First-principles data

## clean (110) surface of tungsten, tetrakis(dimethylamido)hafnium adsorbed on a full inhibitor layer of 1-octanethiol (bound by OctSH → C8H17S* + ½ H2; 6.1 per nm²), less one molecule per cell,, cell footprint 1.48 nm²
optB88-vdW//r²SCAN+rVV10 results
remark: not checked against measurements
adsorption energy for molecular (undissociated) adsorption, negative if favorable: -0.80 eV

## pristine TiN(100), bis(acetylacetonato)dioxomolybdenum adsorbed, cell footprint 1.78 nm²
RPBE//r²SCAN+rVV10 results
remark: not checked against measurements; crowded by its periodic images; the adsorbed molecule has a nearly broken bond
adsorption energy for molecular (undissociated) adsorption, negative if favorable: -1.91 eV

## a-HfO2 (6.7 OH/nm²), tetraisopropoxohafnium adsorbed on a full inhibitor layer of (dimethylamino)trimethylsilane (bound by SiMe3(NMe2) + H* → SiC3H9* + C2H7N; 2.5 per nm²), less one molecule per cell,, cell footprint 1.19 nm²
r²SCAN+rVV10 results
remark: not checked against measurements; one patch of a glass that a learned potential made
adsorption energy for molecular (undissociated) adsorption, negative if favorable: -1.24 eV

## a-SiO2 (4.1 OH/nm²), tris(cyclopentadienyl)lanthanum adsorbed on a full inhibitor layer of (dimethylamino)trimethylsilane (bound by SiMe3(NMe2) + H* → SiC3H9* + C2H7N; 2.8 per nm²), less one molecule per cell,, cell footprint 1.45 nm²
optB88-vdW//r²SCAN+rVV10 results
remark: not checked against measurements; one patch of a glass that a learned potential made; the slab has a lower form
adsorption energy for molecular (undissociated) adsorption, negative if favorable: -1.28 eV